Simulation summary

According to DD-r²SCANH with spin-orbit coupling, BiGaO$_{3}$ (space group R3c) has an excess of the least direct gap over the band gap by DD-r2SCANH of 0.18 eV. According to DD-r²SCANH with spin-orbit coupling, Lu$_{2}$I$_{5}$Cl (space group F222) has an excess of the least direct gap over the band gap by DD-r2SCANH of 0.05 eV. According to DD-r²SCANH with spin-orbit coupling, YBiO$_{4}$ (space group C2/c) has an excess of the least direct gap over the band gap by DD-r2SCANH of 0.29 eV. At the DD-r²SCANH with spin-orbit coupling level, NaBa$_{4}$Be$_{2}$Zr$_{2}$B$_{6}$O$_{18}$ICl$_{2}$ (space group P4$_{2}$nm) shows an excess of the least direct gap over the band gap by DD-r2SCANH of 0.00 eV. At the DD-r²SCANH with spin-orbit coupling level, Cs$_{2}$ZnSF$_{2}$ (space group Pnma) shows an excess of the least direct gap over the band gap by DD-r2SCANH of 0.25 eV. According to DD-r²SCANH with spin-orbit coupling, RbNaMgBr2Cl2 (space group P21/c) has an excess of the least direct gap over the band gap by DD-r2SCANH of 0.00 eV. According to DD-r²SCANH with spin-orbit coupling, Tl$_{2}$GeS$_{4}$ (space group P$\bar{1}$) has an excess of the least direct gap over the band gap by DD-r2SCANH of 0.15 eV. At the DD-r²SCANH with spin-orbit coupling level, YInS$_{2}$ (space group R$\bar{3}$m) shows an excess of the least direct gap over the band gap by DD-r2SCANH of 1.06 eV. At the DD-r²SCANH with spin-orbit coupling level, NaCaI3 (space group R3c) shows an excess of the least direct gap over the band gap by DD-r2SCANH of 0.00 eV. According to DD-r²SCANH with spin-orbit coupling, Sr$_{2}$AlNbO$_{6}$ (space group Fm$\bar{3}$m) has an excess of the least direct gap over the band gap by DD-r2SCANH of 0.00 eV. At the DD-r²SCANH with spin-orbit coupling level, MgCd$_{2}$In$_{2}$As$_{2}$Se$_{2}$S (space group Imm2) shows an excess of the least direct gap over the band gap by DD-r2SCANH of 0.01 eV. According to DD-r²SCANH with spin-orbit coupling, chalcopyrite BeSnP$_{2}$ has an excess of the least direct gap over the band gap by DD-r2SCANH of 0.17 eV. At the DD-r²SCANH level, KLiC2 (space group Pnma) shows an excess of the least direct gap over the band gap by DD-r2SCANH of 0.20 eV. According to DD-r²SCANH with spin-orbit coupling, SiI$_{2}$ (space group R$\bar{3}$m) has an excess of the least direct gap over the band gap by DD-r2SCANH of 0.06 eV. At the DD-r²SCANH with spin-orbit coupling level, Cd2ZnInGaAs2Se2S (space group Cm) shows an excess of the least direct gap over the band gap by DD-r2SCANH of 0.00 eV. According to DD-r²SCANH, rock-salt CaO (space group Fm-3m) has an excess of the least direct gap over the band gap by DD-r2SCANH of 0.43 eV.